{"compound": "Al6PtCa", "space_group": "P4/mmm", "method": "r2SCAN", "field gradient Vzz (Ca) [×10²¹ V/m²]": 1.75, "field gradient's asymmetry (Ca)": 0.00, "quadrupole coupling size (Ca) [MHz]": 1.73, "highest NQR line (Ca) [MHz]": 0.370}
{"compound": "Fe2ZrIn", "space_group": "Pmma", "method": "r2SCAN", "volume [Å³/atom]": 17}
{"compound": "Na3CeBr6", "space_group": "R3", "method": "HSE06", "sizes of the largest moments within atomic spheres (Ce) [μB]": 0.99}
{"compound": "Mg3AmP3", "space_group": "P63/mmc", "method": "r2SCAN", "absorption of a small sphere in water (400 to 700 nm) [μm²/μm³]": 6.3, "absorption of a small sphere in water (700 to 1350 nm) [μm²/μm³]": 6.1}
{"compound": "CoFe5Zr6", "space_group": "Immm", "method": "r2SCAN", "field gradient Vzz (Co) [×10²¹ V/m²]": -1.05, "field gradient's asymmetry (Co)": 0.11, "quadrupole coupling size (Co) [MHz]": 10.7, "highest NQR line (Co) [MHz]": 2.29}
{"compound": "Au3Cu2Pd2", "space_group": "C2/m", "method": "r2SCAN", "states at Fermi level with spin-orbit coupling [per eV per atom]": 0.30}
{"compound": "NbSc2Si2", "space_group": "P4/mbm", "method": "r2SCAN", "net moment [μB/atom]": 0.0}
{"compound": "La2C2Cl", "space_group": "C2/c", "method": "r2SCAN", "shear modulus [GPa]": 28.1, "Young's modulus [GPa]": 72.3, "Poisson ratio": 0.29, "density [g/cm³]": 5.31, "hydrostatic bulk modulus [GPa]": 56.4, "universal anisotropy index": 1.1}
{"compound": "LaCaBa2S4", "space_group": "P2/m", "method": "r²SCAN+rVV10", "electrons per atom (filled shells, Ba 5p)": 6.0, "band centre from the Fermi level (filled shells, Ba 5p) [eV]": -14.27, "electrons per atom (filled shells, La 5d)": 2.0, "electrons per atom (filled shells, La 4f)": 0.2, "band centre from the Fermi level (filled shells, La 4f) [eV]": -3.50, "electrons per atom (filled shells, S 3p)": 5.2}
{"compound": "NSe2Cl3", "space_group": "P21/c", "method": "r²SCAN+rVV10", "calculated least direct gap [eV]": 0.88}
{"compound": "Ga2AgMg3", "space_group": "P4/mmm", "method": "r2SCAN", "energy of formation [eV/atom]": -0.1}
{"compound": "SnZnHfMg", "space_group": "Pmmm", "method": "r2SCAN", "nearest neighbours (Hf–Sn) [Å]": 2.98, "nearest neighbours (Mg–Zn) [Å]": 2.98}
{"compound": "Mg2CoIn8", "space_group": "P4/mmm", "method": "r2SCAN", "energy of formation [eV/atom]": 0.0}
{"compound": "Fe3NiIr4", "space_group": "I4/mmm", "method": "r2SCAN", "sizes of spin moments (with spin-orbit coupling, Ni) [μB]": 0.85}
{"compound": "PtRh2Mg3", "space_group": "P-3m1", "method": "r2SCAN", "states at Fermi level with spin-orbit coupling [per eV per atom]": 0.38, "cohesive energy with spin-orbit coupling [eV/atom]": 4.10}
{"compound": "SnGa4Zn", "space_group": "C2/m", "method": "r2SCAN", "volume [Å³/atom]": 20}
{"compound": "Sn4Au", "space_group": "I41/a", "method": "r2SCAN", "plasma frequency [eV]": 6.06, "rms Fermi velocity [×10⁵ m/s]": 8.79, "resistivity times mean free path [×10⁻¹⁶ Ω m²]": 12.4, "lowest plasma frequency [eV]": 5.94, "highest plasma frequency [eV]": 6.30, "resistivity times mean free path along best axis [×10⁻¹⁶ Ω m²]": 11.7}
{"compound": "InPt4Mg3", "space_group": "I4/mmm", "method": "r2SCAN", "energy of formation [eV/atom]": -0.8}
{"compound": "Fe2CaNaSi4O12", "space_group": "P1", "method": "HSE06", "sizes of the largest moments within atomic spheres (Fe) [μB]": 4.05, "sizes of the largest moments within atomic spheres (O) [μB]": 0.10}
{"compound": "BaMn2Si2O7", "space_group": "C2/c", "method": "r²SCAN+U", "nearest neighbours (Si–O) [Å]": 1.61, "nearest neighbours (Mn–O) [Å]": 2.03, "nearest neighbours (Ba–O) [Å]": 2.70}
{"compound": "Rh6ScSrB4", "space_group": "Pmmm", "method": "r2SCAN", "mean Bader charge (Sr) [e]": 1.32, "mean Bader charge (Sc) [e]": 1.57, "mean Bader charge (Rh) [e]": -0.45, "mean Bader charge (B) [e]": -0.05}
{"compound": "GdLiOSe", "space_group": "P4/nmm", "method": "r2SCAN", "energy of formation [eV/atom]": -2.6}
{"compound": "Ir2RuTi", "space_group": "P4/mmm", "method": "r2SCAN", "colour CIELAB (L*)": 82, "colour CIELAB (a*)": 0.00, "colour CIELAB (b*)": -6, "colour CIELAB (C*)": 6}
{"compound": "BaRh3GeB", "space_group": "Cmcm", "method": "r2SCAN", "resistivity times mean free path along worst axis [×10⁻¹⁶ Ω m²]": 48.7}
{"compound": "NpNa3Sb2Se6", "space_group": "C2/m", "method": "r²SCAN+rVV10 shifted to the HSE06 gap", "calculated onset above band gap [eV]": 0.34, "onset of direct absorption at 10 per μm [eV]": 3.02, "direct absorption at 589 nm [per μm]": 0.12, "efficiency of an ideal solar cell 0.5 μm thick by direct absorption [%]": 14.7}
{"compound": "PtCeGe", "space_group": "Pmmn", "method": "r2SCAN", "net spin moment (with spin-orbit coupling) [μB per formula unit]": 0.44}
{"compound": "GaIrLa3", "space_group": "P-1", "method": "r2SCAN", "mean Bader basin volume (La) [Å³]": 27.1, "mean Bader basin volume (Ir) [Å³]": 30.8, "mean Bader basin volume (Ga) [Å³]": 34.0}
{"compound": "YAgSeS", "space_group": "P21", "method": "r²SCAN shifted to the HSE06 gap", "refractive index at long wavelengths": 2.65, "electronic permittivity": 7.05, "refractive index at 589 nm": 2.91, "birefringence at long wavelengths": 0.088, "birefringence at 589 nm": 0.080, "onset of direct absorption at 1 per μm [eV]": 2.52}
{"compound": "SnMnCu2Te3S", "space_group": "Cm", "method": "r²SCAN+rVV10", "nearest neighbours (Cu–S) [Å]": 2.27, "nearest neighbours (Mn–S) [Å]": 2.40, "nearest neighbours (Sn–S) [Å]": 2.51, "nearest neighbours (Cu–Te) [Å]": 2.57}
{"compound": "TiHfB3", "space_group": "Cmcm", "method": "r2SCAN", "elastic constant (C11) [GPa]": 454, "elastic constant (C12) [GPa]": 111, "elastic constant (C13) [GPa]": 108, "elastic constant (C22) [GPa]": 544, "elastic constant (C23) [GPa]": 57.6, "elastic constant (C33) [GPa]": 595}
{"compound": "Zn3Pt4Ca2Ge", "space_group": "P-4m2", "method": "r2SCAN", "absorption of a small sphere in water (400 to 700 nm) [μm²/μm³]": 23, "absorption of a small sphere in water (700 to 1350 nm) [μm²/μm³]": 4.2}
{"compound": "Au2AgZr", "space_group": "Pmmn", "method": "r2SCAN", "interband ε2 (3 eV)": 7.5, "interband ε2 (5 eV)": 12}